H2 adsorbed on amorphous SiO2 with 4.1 OH per nm², carrying the product of O-H* + Ru(acac)2(CO)2 → O-Ru(acac)(CO)2* + Hacac (supercell area of 1.45 nm²) was studied in transition-state theory on rev-vdW-DF2//r2SCAN+rVV10 (remark: not checked against measurements; one patch of a glass that a learned potential made; the precursor's own reaction is doubtful; the slab has a lower form), where its Arrhenius activation energy of molecular desorption (250 °C) equals 0.56 eV, its log10 of the rate constant of molecular desorption in s⁻¹ (150 °C) equals 8.8, its log10 of the rate constant of molecular desorption in s⁻¹ (250 °C) equals 10.1, its log10 of the rate constant of molecular desorption in s⁻¹ (350 °C) equals 11.0 and its log10 of the rate constant of molecular desorption in s⁻¹ (450 °C) equals 11.6.

The reaction C5H13O3Si* + H2 → C5H14O3Si + H* at a full inhibitor layer of trimethoxy(propyl)silane (bound by Si(nPr)(OMe)3 + H* → SiC5H13O2* + CH4O; 1.8 per nm²) on H/O/TiN(111) with a full O layer on the next-layer N sites and an H:O ratio of 1:3, H sitting on O (A = 1.62 nm², P = 10 Pa) was studied in transition-state theory on r2SCAN+rVV10 (remark: this method missed its lab check on layers' densities and losses), where its log10 of the rate constant of desorption of the gaseous product in s⁻¹ (250 °C) equals 8.5 and its log10 of the reaction probability per collision (250 °C) equals -26.4.

The reaction Ru(EtCp)2 → C14H17Ru* + H* (by C-H scission; Ru(EtCp)2 = bis(ethylcyclopentadienyl)ruthenium) at a full inhibitor layer of butanethiol (bound by BuSH → C4H9S* + ½ H2; 6.1 per nm²), less one molecule per cell, on bare W(110) (1.48 nm² cell) was studied in r2SCAN+rVV10 (remark: an unconfirmed saddle; the reference layer relaxed to a lower form), where its reacting C-H distance at the transition state equals 1.61 Å, its reacting H-W distance at the transition state equals 1.84 Å and its reacting C-W distance at the transition state equals 2.56 Å.

The reaction Co(C5H5)* + H2 → CoH* + CpH on amorphous Si3N4 with 4.3 NH2 and 4.3 NH per nm², carrying the product of N-H* + CoCp2 → N-Co(C5H5)* + CpH (supercell area of 1.16 nm²) was studied in r2SCAN+rVV10 (remark: one patch of a glass that a learned potential made; the precursor's own reaction is doubtful; the reference surface relaxed to a lower form; the slab has a lower form), where its H-C distance at the transition state (a bond that the reaction forms) equals 1.36 Å, its Co-H distance at the transition state (a bond that the reaction forms) equals 1.46 Å, its H-H distance at the transition state (a bond that the reaction breaks) equals 2.18 Å and its lower bound on the transition state's imaginary frequency equals 429 cm-1.

Within transition-state theory on rev-vdW-DF2//r2SCAN+rVV10, the reaction [C8H17S]* + HfCp(NMe2)3 → NMe2* + [C8H17S]Hf(C5H5)(NMe2)2 (HfCp(NMe2)3 = (cyclopentadienyl)tris(dimethylamido)hafnium) at a full inhibitor layer of 1-octanethiol (bound by OctSH → C8H17S* + ½ H2; 5.7 per nm²) on bare Ru(0001) (1.57 nm² cell, gas at 10 Pa) (remark: not checked against measurements; from a constrained structure, not a true saddle; the final products' energy is unknown; with estimated vibrations) is found to have a log10 of the net rate per site in s⁻¹, ignoring competing reactions (150 °C) of -124.7, a log10 of the net rate per site in s⁻¹, ignoring competing reactions (250 °C) of -102.2 and a log10 of the net rate per site in s⁻¹, ignoring competing reactions (350 °C) of -86.9.

Within transition-state theory on HSE06-D3(BJ)//r2SCAN+rVV10, the reaction Ru(tmm)(CO)3 → Ru(tmm)(CO)2* + CO (Ru(tmm)(CO)3 = tricarbonyl(trimethylenemethane)ruthenium) at a full inhibitor layer of (dimethylamino)trimethylsilane (bound by SiMe3(NMe2) → SiC3H9* + C2H6N*; 0.8 per nm²) on bare amorphous HfO2 substrate (A = 1.19 nm², P = 10 Pa) (remark: not checked against measurements; one patch of a glass that a learned potential made; with estimated vibrations) is found to have a log10 of the net rate per site in s⁻¹, ignoring competing reactions (150 °C) of -9.1, a log10 of the net rate per site in s⁻¹, ignoring competing reactions (250 °C) of -7.5 and a log10 of the net rate per site in s⁻¹, ignoring competing reactions (350 °C) of -6.4.

Within optB88-vdW//r2SCAN+rVV10, HfCl4 adsorbed on a full inhibitor layer of diethyl disulfide (bound by Et2S2 → 2 C2H5S*; 2.7 per nm²), less one molecule per cell, on clean Cu(111) (supercell area of 1.48 nm²) (remark: not checked against measurements; the inhibitors move aside, over an unknown barrier; the reference layer relaxed to a lower form) is found to have a molecular adsorption energy (negative if bound) of -1.77 eV.

Within transition-state theory on HSE06-D3(BJ)//r2SCAN+rVV10, the reaction RuCp2 → Ru(C5H5)* + C5H5* (RuCp2 = bis(cyclopentadienyl)ruthenium) on amorphous Al2O3 with 7.2 F per nm² (1.11 nm² cell, gas at 10 Pa) (remark: r2SCAN+rVV10 missed its lab check on sticking probabilities; a lower path may exist; a structure isn't fully relaxed; one patch of a glass that a learned potential made; the slab has a lower form) is found to have a Arrhenius activation energy of the reaction from the adsorbed state (250 °C) of 3.30 eV, a log10 of the rate constant of the reaction from the adsorbed state in s⁻¹ (250 °C) of -19.5, a log10 of the reverse rate constant in s⁻¹ (250 °C) of 7.9 and a log10 of the forward rate per site in s⁻¹, ignoring the reverse reaction (250 °C) of -22.6.